Task: estimate the MACE-MPA-0 (machine-learned potential) result for KNaZn3O4 (Cm).
Answer: formation enthalpy -1.53 eV atom⁻¹

Q: What does GGA-PBEsol give for Cs2 Sc1 Se4 Y1 (P-3m1)?
A: The formation enthalpy is -1.67 eV atom⁻¹.

Task: estimate the MS2 result for LaRuZn (P-62m) (remark: doubtful: it includes the strain energy of another functional's geometry).
Answer: formation enthalpy -0.19 eV atom⁻¹

Q: What does r²SCAN give for Lu4ScGa5 (P4/mmm)?
A: The formation enthalpy is -0.60 eV atom⁻¹.